DFT results

Task: estimate the r2SCAN meta-GGA result for Sr21La6O26 (Fm-3m, #225).
Answer: rigidity modulus 60 GPa and modulus of elasticity 150 GPa

Task: estimate the DFT (PBEsol) result for TcGe2 (I4/mmm).
Answer: rigidity modulus 94 GPa and modulus of elasticity 240 GPa

Task: estimate the r2SCAN+rVV10 result for LiGa3SnP4 (P63mc).
Answer: rigidity modulus 33 GPa and modulus of elasticity 83 GPa

Task: estimate the r2SCAN+rVV10 result for VWReSe3S3 (P6_3, #173).
Answer: rigidity modulus 30 GPa and modulus of elasticity 75 GPa

Task: estimate the r2SCAN meta-GGA result for tetragonal calcium disilicide.
Answer: rigidity modulus 43.3 GPa and modulus of elasticity 107 GPa

Task: estimate the r2SCAN+rVV10 result for scandium oxide bromide (Pmmn, #59).
Answer: rigidity modulus 26 GPa and modulus of elasticity 63 GPa

Task: estimate the r2SCAN+U+rVV10 result for NbVO5 (P2_1/c, #14).
Answer: rigidity modulus 34 GPa and modulus of elasticity 78 GPa

Q: What does r2SCAN+rVV10 give for Sb3AsO6 (Pc, #7)?
A: The rigidity modulus is 15 GPa and the modulus of elasticity is 37 GPa.

Task: estimate the r2SCAN+rVV10 result for ScSiTe3 (R-3, #148).
Answer: rigidity modulus 18 GPa and modulus of elasticity 43 GPa

Q: What does r2SCAN+U give for MnPdPt2O6 (R3, #146)?
A: The rigidity modulus is 54 GPa and the modulus of elasticity is 147 GPa.

Task: estimate the DFT (PBEsol) result for ScNb2GeC (Cmcm, #63).
Answer: rigidity modulus 103 GPa and modulus of elasticity 260 GPa

Q: What does r2SCAN meta-GGA give for LiBeP (P63mc)?
A: The rigidity modulus is 75 GPa and the modulus of elasticity is 173 GPa.

Q: What does r2SCAN+U give for Li4MoO5 (C2/c, #15)?
A: The rigidity modulus is 42 GPa and the modulus of elasticity is 106 GPa.

Q: What does r2SCAN+rVV10 give for CaPrSiBr (R3m, #160)?
A: The rigidity modulus is 22 GPa and the modulus of elasticity is 56 GPa.

Task: estimate the r2SCAN meta-GGA result for YRu3B2 (P6/mmm, #191).
Answer: rigidity modulus 111 GPa and modulus of elasticity 289 GPa

In the lab, Al2O3 (phase not stated) shows a shear modulus of 154 GPa (296 K, fiber, 20 um diameter) and a Young's modulus of 400 GPa (fiber).
Task: estimate the r2SCAN meta-GGA result for theta-aluminum(III) oxide.
Answer: rigidity modulus 113 GPa and modulus of elasticity 287 GPa